| crystal | space group | system | functional | remark | surface energy γ [J/m2] |
|---|---|---|---|---|---|
| Ru2CoAl3(101) | #123 | film 13.9 angstroms in thickness | SevenNet-l3i5 (machine-learned potential) | - | 2.41 |
| BiGaTeO6(11-20) | #149 | film 7.8 angstroms in thickness | r2SCAN | - | 1.19 |
| La3CoAl3Si2 | P-62m | (10-10) surface, 18.4 Å film | HSE06 | doubtful: it includes the strain energy of another functional's geometry | 1.11 |
| Ba3Au4Cu2 | C2/m | (010) surface, 9.2 Å film | optB88-vdW | doubtful: it includes the strain energy of another functional's geometry | 1.01 |
| Ca2NiCuSn4(010) | #38 | film 4.4 angstroms in thickness | HSE06 | doubtful: it includes the strain energy of another functional's geometry | 0.70 |
| Ca2Ge3O8(110) | #12 | film 10.3 angstroms in thickness | r2SCAN | - | 0.99 |
| α-cristobalite germanium dioxide(001) | - | film 5.4 angstroms in thickness | r2SCAN+D3(BJ) | doubtful: it includes the strain energy of another functional's geometry | 1.81 |
| CrNi4(101) | #87 | film 8.7 angstroms in thickness | mBEEF | doubtful: it includes the strain energy of another functional's geometry | 2.87 |
| Mn2Ga3(100) | #83 | film 9.0 angstroms in thickness | HISS | doubtful: it includes the strain energy of another functional's geometry | 0.75 |
| Ga5Al7 | C2/m | (100) surface, 19.7 Å film | HSE03 | doubtful: it includes the strain energy of another functional's geometry | 0.66 |
| SrRhBi(010) | #11 | film 6.8 angstroms in thickness | HSEsol | doubtful: it includes the strain energy of another functional's geometry | 0.99 |
| Sc5Ir4Pd(110) | #123 | film 4.5 angstroms in thickness | HSE06 | doubtful: it includes the strain energy of another functional's geometry | 1.77 |
| NiAgCu2(11-20) | #160 | film 3.9 angstroms in thickness | HISS | doubtful: it includes the strain energy of another functional's geometry | 1.04 |
| CsAcS2(11-20) | #160 | film 8.8 angstroms in thickness | mBEEF | doubtful: it includes the strain energy of another functional's geometry | 0.52 |
| BaSiSe3(001) | #12 | film 10.7 angstroms in thickness | rev-vdW-DF2 | doubtful: it includes the strain energy of another functional's geometry | 0.25 |
| Hf4AlP(101) | #124 | film 8.2 angstroms in thickness | HSE06 | doubtful: it includes the strain energy of another functional's geometry | 2.06 |
| Ba2TaAs3(100) | #63 | film 19.2 angstroms in thickness | r2SCAN | - | 0.62 |
| BaYNO(010) | #29 | film 8.4 angstroms in thickness | SevenNet-0 (machine-learned potential) | - | 0.28 |
| Ta2AuAl(110) | #99 | film 10.1 angstroms in thickness | MACE-MPA-0 (machine-learned potential) | - | 1.80 |
| YScIn2N4(010) | #11 | film 8.3 angstroms in thickness | PBEsol | - | 2.12 |
| KPbF2Br(110) | #63 | film 10.8 angstroms in thickness | PET-MAD-S 1.6 (machine-learned potential) | - | 0.27 |
| copper antimony disulfide (CuSbS2) | #15 | (110)-oriented surface, film 14.7 angstroms in thickness | LDA | doubtful: it includes the strain energy of another functional's geometry | 0.13 |
| Ag2In3(100) | #127 | film 11.2 angstroms in thickness | PBEsol | - | 0.63 |
| Cr8Ru(110) | #139 | film 12.1 angstroms in thickness | PBEsol | - | 3.73 |
| MoNi8 | I4/mmm | (100) surface, 14.9 Å film | HSE06 | doubtful: it includes the strain energy of another functional's geometry | 2.46 |
| Na4OI2 | I4/mmm | (100) surface, 6.9 Å film | PBEsol | - | 0.29 |
| Ti2PtAgAl2(11-20) | #187 | film 8.8 angstroms in thickness | HSE06 | doubtful: it includes the strain energy of another functional's geometry | 1.77 |
| Cs5F4Cl | C2/m | (110) surface, 8.1 Å film | HSE06 | - | 0.19 |
| LaCu2P2(100) | #129 | film 4.2 angstroms in thickness | PET-MAD-S 1.6 (machine-learned potential) | - | 0.88 |
| Ba3MoO6(010) | #12 | film 12.1 angstroms in thickness | PBEsol | doubtful: the cells may differ in a second way, such as a distortion that only some of them made, so their differences needn't come from the stated change | 0.56 |
| Zr2NiS4(010) | #8 | film 3.6 angstroms in thickness | r2SCAN | - | 0.72 |
| sodium zinc arsenate (NaZnAsO4) | #82 | (100)-oriented surface, film 10.2 angstroms in thickness | LDA | doubtful: it includes the strain energy of another functional's geometry | 0.78 |